DFT results

DFT-LDA gives the (110) surface of stishovite (SiO2) [P42/mnm] (11.9 Å film) (remark: doubtful: it includes the strain energy of another functional's geometry) a surface energy γ of 1.58 J/m^2. In the lab, SiO2 (amorphous) shows a mean surface energy of 0.259 J/m² (296 K, surface enthalpy, dried precipitated silica gel, heat of solution calorimetry).
DFT (PBE) gives the (010) surface plane of orthorhombic magnesium silicon nitride (16.2 Å film) a surface energy γ of 1.91 J/m^2.
DFT-LDA gives V5CrSi2 [No. 115] a mean density of states in a window of roughly ±0.4 eV centred on E_F of 1.165 states/eV per atom.
DFT (PBEsol) gives L10 MnGa [No. 123] a mean density of states in a window of roughly ±0.2 eV centred on E_F of 0.491 states/eV per atom, an average Fermi velocity of 5.029 10⁵ m/s, a spin polarization P close to the Fermi level of -30.15 % and a largest atomic spin magnetic moment of 2.542 μB.